## VAlF5 (Immm), (001) surface, 11.3 Å film
hybrid DFT (HSE06) results
largest on-site spin moment: 2.425 μ_B

## Mg2Cd4Se3Te3 (Cm), neutral Mg vacancy (V_Mg) (next to 3 Se and 1 Te), relative to the pure elements, supercell of 36 atoms
DFT (r2SCAN) results
formation energy E_f: 4.7 eV

## erbium palladium silicide ErPd2Si2 (I4/mmm), Ca substituting for Er (Ca_Er), 1 out of 5
DFT (r2SCAN) results
DOS within ~0.4 eV of EF: 0.870 states/eV per atom
spin polarisation near the Fermi level: -46.41 %
total spin magnetic moment of the cell: 11.58 μ_B
largest on-site spin moment: 2.843 μ_B

## Sr-Au-Al-Sn compound Sr2Au4AlSn3 (P-4m2), neutral Sr vacancy (V_Sr), relative to the pure elements, supercell of 30 atoms
DFT (PBEsol) results
formation energy E_f: 3.4 eV

## hafnium gallium nitride Hf2GaN (P63/mmc), neutral Hf vacancy (V_Hf), cell size N_atoms = 32
DFT (PBEsol) results
DOS within ~0.4 eV of EF: 0.307 states/eV per atom

## Ca-Ti-Ga compound CaTi2Ga4 (I4/mmm), (100) surface plane, d_slab = 6.8 Å
r2SCAN+SOC results
work function: 4.5 eV

## lanthanum bismuth oxide LaBiO4 (C2/c)
DFT (PBEsol) results
compression modulus: 119 GPa

## hafnium iridium germanide HfIrGe (Pnma)
DFT (LDA) results
DOS within ~0.4 eV of EF: 0.534 states/eV per atom

## Ti-Fe-Ga compound Ti5Fe4Ga (P4/mmm)
hybrid DFT (HSE06) results
remark: doubtful: it includes the strain energy of another functional's geometry
formation enthalpy: -0.1 eV per atom

## Rb3OI (P63/mmc), S substituting for I (S_I), 1 out of 6
DD-RSH-CAM results
remark: doubtful: the k-mesh, or the interpolation on it, may be too coarse
calculated energy separation between the highest filled and lowest empty states: 2.545 eV

## Au-Ag compound Au4Ag5 (I4/mmm)
DFT (PBEsol) results
volume: 17 Å³/atom

## beryllium selenide BeSe (P-3m1)
sX-LDA results
calculated electronic band gap: 3.5 eV
measured: BeSe (F-43m): band gap 4.2 eV

## Pd-Au-Al compound PdAu4Al (Amm2), (010) surface plane, d_slab = 4.0 Å
DFT (PBEsol) results
surface energy γ: 1.4 J/m²

## Ga3PSb2 (Pmm2)
r2SCAN0 results
calculated largest energy gap near the Fermi level: 1.542 eV
calculated energy separation between the highest filled and lowest empty states: 1.542 eV

## pyrite-type PbO2, (001) surface plane, d_slab = 10.8 Å
PBEsol+D3(BJ) results
remark: doubtful: it includes the strain energy of another functional's geometry
surface energy γ: 1.4 J/m²

## cesium aluminum telluride CsAlTe3 (P21/c), neutral Ar interstitial (Ar_i), cell size N_atoms = 40
hybrid DFT (HSE06) results
calculated largest energy gap near the Fermi level: 2.075 eV
calculated energy separation between the highest filled and lowest empty states: 2.075 eV

## AuCu2Sn3 (R-3), (11-20) surface, 10.9 Å film
r2SCAN+SOC results
work function: 4.4 eV

## SrB2S4 (Cc), Bi substituting for S (Bi_S) (site 2 of 4), 1 out of 24
hybrid DFT (HSE06) results
calculated largest energy gap near the Fermi level: 1.640 eV
calculated energy separation between the highest filled and lowest empty states: 1.640 eV
total spin magnetic moment of the cell: 1 μ_B

## ordered Ga0.25Al0.75As (I-42m), neutral As vacancy (V_As), cell size N_atoms = 32
DFT (r2SCAN) results
avg. 1NN radial relaxation around the defect (+ outward, − inward): -0.183 Å
maximum host-atom displacement: 0.260 Å

## Zr4Zn2S (C2/m)
PET-OMat-S (machine-learned potential) results
compression modulus: 107 GPa

## BaYNO (Pca21), (100) surface, 7.1 Å film
DFT (PBEsol) results
surface energy γ: 0.8 J/m²

## CoPdAu2In (P3m1), neutral In vacancy, 30-atom cell
DFT (r2SCAN) results
avg. 1NN radial relaxation around the defect (+ outward, − inward): -0.045 Å
maximum host-atom displacement: 0.234 Å

## Ba3SiS3O2 (Cmm2)
SevenNet-0+D3(BJ) (machine-learned potential) results
formation enthalpy: -2.3 eV per atom

## Ca4GeTe3S2 (P1)
DFT (PBEsol) results
hole eff. mass (directional harmonic avg.): 0.617 m_e
median optical transition energy: 4.192 eV
excess enthalpy over a mechanical mixture of I4 Ca4GeS5 and I4 Ca4GeTe5: 53.63 meV per atom

## Sr2CN2F2 (P-3m1)
SevenNet-l3i5+D3(BJ) (machine-learned potential) results
C44: 12.35 GPa
νH: 0.342
speed of sound (longitudinal, polycrystalline): 4.753 km s⁻¹
transverse acoustic velocity vT in polycrystalline form: 2.330 km s⁻¹
θD^el: 302.7 K

## Hf2Ta2S3Se5 (Pm), two-dimensional crystal, 1 layer thick
r2SCAN+D3(BJ) results
DOS within ~0.2 eV of EF: 0.367 states/eV per atom

## rocksaline MgMoN2, Ge substituting for Mo (Ge_Mo), with 5.56% germanium
DFT (r2SCAN) results
lattice parameter a: 2.916 Å
unit cell dimension c: 10.50 Å
average distance from the dopant site to its 6 nearest neighbors: 2.100 Å
lattice volume change on a per-atom basis: 0.205 %

## Ca-Au-Sn compound Ca2Au9Sn (C2/m), Cd substituting for Au (Cd_Au) (6-fold site), 1 out of 27
optB88-vdW results
remark: doubtful: the cells may differ in a second way, such as a distortion that only some of them made, so their differences needn't come from the stated change
DOS within ~0.4 eV of EF: 0.352 states/eV per atom

## LaTeSe2O (P4/nmm), (100) surface plane, d_slab = 8.2 Å
DFT (PBEsol) results
work function: 4.6 eV

## In2AlPAs2 (P3m1), neutral P vacancy (next to 3 Al and 1 In), 48-atom cell
DFT (r2SCAN) results
remark: doubtful: the moment doesn't fit the electron count, so bands are partly filled on this k-mesh
total spin magnetic moment of the cell: 0.778 μ_B
largest on-site spin moment: 0.071 μ_B

## Pt-Cu compound Pt5Cu3 (P1), Pd substituting for Pt (Pd_Pt) (site 4 of 5), 1 out of 15
hybrid DFT (HSE06) results
DOS within ~0.4 eV of EF: 0.550 states/eV per atom

## ZrAgZn2 (Fm-3m), (110) surface, 6.8 Å film
PET-OMat-S (machine-learned potential) results
surface energy γ: 1.2 J/m²